First-principles data

| Crystal | System | Functional | Remark | Isotropic hyperfine coupling A_iso of the ⁷³Ge nucleus [MHz] | ⁷³Ge dipolar hyperfine constant T (A∥ = a_iso + 2T) [MHz] |
|---|---|---|---|---|---|
| germanium | Hg_Ge, at the measured lattice, charge 0, spin 1, about C3v symmetry, nucleus: Ge with 3 Ge at 2.42 to 2.44 Å and 1 Hg at 2.57 Å, 2.57 Å from the atom with the most spin, mean of 3 alike | PBEsol on HSE06 geometries | the ground state is unsure; probably depends on the cell's size; sensitive to the k-mesh; the isotropic part lacks core polarization | -8.42 | -3.11 |
| α-quartz germania | F_O–F_O complex, charge -1, spin 1/2, about C1 symmetry, nucleus: Ge with 2 O at 1.82 Å, 1 F at 1.83 Å and 1 Ge at 2.67 Å, with the most spin | r2SCAN on HSE06 geometries | this charge is never the stable one; the isotropic part lacks core polarization | -656 | -9.58 |